First-principles data

r²SCAN predicts that Ca3Be3AsP3 [No. 186] has a magnetic moment of 0.05 μB per atom.
r²SCAN predicts that La2Cu9Cd8 [R-3m] has a magnetic moment of 0.00 μB per atom.
r²SCAN gives Sr2CrWO6 [I4/mmm] a magnetic moment of 0.20 μB per atom.
GGA-PBE predicts that Pb(OH)2 [Fdd2] has a magnetic moment of 0.00 μB per atom.
vdW-DF-cx predicts that Mg(OH)2·H2O [No. 1] has a magnetic moment of 0.00 μB per atom.
r²SCAN gives La5AsTe3 [No. 193] a magnetic moment of 0.00 μB per atom.
r²SCAN gives W2ReB2 [No. 128] a magnetic moment of 0.00 μB per atom.
r²SCAN+rVV10 gives CsLaCuTe3 [No. 12] a magnetic moment of 0.00 μB per atom.